Computed values

Crystal; System; Method; Remark; Result; experiment
rock-salt GaN co-doped with 25 at.% Mg and 8.33 at.% W (cation basis); stress-free, one quasi-random Ga32Mg12W4N48 cell; HSE06 on r2SCAN+rVV10 geometries; not checked against measurements; "valence-band maximum relative to that of the wurtzite phase, aligned at the anions -0.64 eV; CBO with respect to the wurtzite phase (anion-aligned, positive if higher than in wurtzite) 0.26 eV"; -
bare RuAl(110); C atom (bonded to H, 2 C and Pt, and to Al of the surface) of intact adsorbed Pt(MeCp)Me3, coverage 1.00 per nm²; RPBE ΔSCF on r2SCAN+rVV10 geometries; "its lab check passed, but had no case like this; partly dissociated, with a bond stretched by over 18%; at best metastable, as a reacted form is lower"; C 1s BE (vs. E_F, one-point calibration to experiment) 283.73 eV; -
sphalerite (ZnS); P_S center; r2SCAN with HSE06 band edges + a polaron self-interaction correction; "may be too deep; the host's gap may be too narrow; this method missed its lab check"; "(0/1-) CTL above the VBM 1.13 eV; (0/1-) CTL below the CBM 2.24 eV"; ZnS (phase not stated): defect level above the valence band 550 meV (for P, acceptor)
bare α-Al2O3(0001); "N atom (bonded to 2 C and Si, and to Al of the surface; one of 2 alike) of intact adsorbed SiH2(NMe2)2, coverage 0.73 per nm²"; r2SCAN+rVV10; "partly dissociated, with a bond stretched by over 18%; a bond of the surface opens"; "internuclear distance of the nitrogen-carbon bond 1.47 Å; internuclear distance of the nitrogen-silicon bond 2.04 Å; N(adsorbate)-Al(surface) bond distance 1.87 Å; z coordinate relative to the highest non-hydrogen atom of the slab without adsorbate 2.3 Å"; -
clean Si(001)-2×1, strained by −1.5% in its plane; reaction Bi (adatom) + Si (top layer) → Bi (top layer) + Si (adatom) (an adatom's exchange into the top layer), 2.29 nm² cell; RPBE//r2SCAN+rVV10; not checked against measurements; energy change of the reaction 0.08 eV; -
hydrogenated amorphous silicon, with 10% H (modelled as H12Si108); reaction Si-H + CH3OH → Si-OCH3 + H2 of one molecule with one Si-H bond, at one 1.49 Å bond picked as typical, with the attacked Si bonded to 1 H and 3 Si, and the leaving H to 1 Si; rev-vdW-DF2 on r2SCAN+rVV10 geometries; "not checked against measurements; a learned potential made the glass; some cells of the glass have a lower form"; ΔE(free molecule + empty glass → pre-reaction complex) -0.53 eV; -
amorphous In-Ga-O with In:Ga = 2:1; "O atom (bonded to 3 In and 1 Ga; 3.26 Å from the defect) at interstitial H (charge +1; as a hydroxyl; nearest metals In at 2.3 Å, In at 2.6 Å, In at 2.7 Å, In at 2.7 Å and Ga at 3.0 Å)"; r2SCAN; "not checked against measurements; a learned potential made the glass; without the cell's charged background, about 0.2 eV higher per unit of positive charge; with the core hole its sign may differ"; "initial-state contribution to the O 1s binding energy shift from the average over O atoms in the defect-free film 0.11 eV; initial-state O 1s core-level shift (CLS) from the same atom's binding energy in the pristine structure -0.20 eV"; -
amorphous In-Zn-O with In:Zn = 1:5; In atom (bonded to 6 O at 2.17 to 2.29 Å), defect-free, quenched sample 4; HSE06 on r2SCAN geometries; "such values missed their lab check, which had only other elements; a learned potential made the glass"; indium-115 quadrupolar coupling C_Q 123 MHz; -
HCOOH on Cl/Rh(211) at an Cl precoverage of 5.6 atoms/nm²; 1.07 nm² cell; RPBE//rev-vdW-DF2; the same calculation in rev-vdW-DF2 missed its lab check on clean surfaces; "E_ad (negative = bound) 0.19 eV; change in E_ads with respect to the pristine surface (positive = less strongly bound) 0.57 eV"; -
hydroxylated monoclinic HfO2(-111), with 2.3 terminal OH and 2.3 bridging OH per nm²; "surface Hf atom (bonded to 6 O, and to O of the adsorbate; 1.6 Å below the adsorbate-free surface's top heavy atom; one of 2 alike) beside the adsorbed product of the step O-Ti(OiPr)3* + H2O → O-Ti(OH)(OiPr)2* + iPrOH (earlier: Ti(OiPr)4 binds at O-H and loses OiPr as iPrOH), coverage 0.76 per nm²"; PBEsol ΔSCF on r2SCAN+rVV10 geometries; "its lab check passed, but had no case like this; the product may have lower forms; less sure for a transition metal in a compound"; Hf 4f7/2 core-level shift with respect to the substrate line 0.12 eV; -
carbon-doped oxide (SiCOH) with one CH3 per Si (amorphous Si₂₂C₂₂O₃₃H₆₆ model); reaction Si-O + CH3OH → Si-OCH3 + H-O of one molecule with one Si-O bond, at one 1.63 Å bond picked as typical, with the attacked Si bonded to 3 O and 1 C, and the leaving O to 2 Si at an angle of 130° to the bond; r2SCAN on r2SCAN+rVV10 geometries; "not checked against measurements; the glass is a bond-switching model"; ΔE(free molecule + empty glass → pre-reaction complex) -0.17 eV; -
the reactant complex of the gas-phase ligand exchange Ti(CH3)2CpCl + Al(CH3)3 → Ti(CH3)3Cp + Al(CH3)2Cl; singlet; ωB97M-V//ωB97X-D3(BJ); not checked against measurements; ΔH_298 with respect to the isolated reactants -42.9 kJ mol⁻¹; -